Simulation summary

At the DFT (r2SCAN) level, Zn₂SiS₂ (No. 160) shows a formation enthalpy of -0.72 eV atom⁻¹.

According to r2SCAN+rVV10, Al₂WSiON₄ (No. 156) has a formation enthalpy of -1.57 eV atom⁻¹.